Calculated properties

According to r2SCAN, of the electrons alone, at long wavelengths, ScYK2O4 in C2/m has a refractive index of 1.865 and a birefringence of 0.153.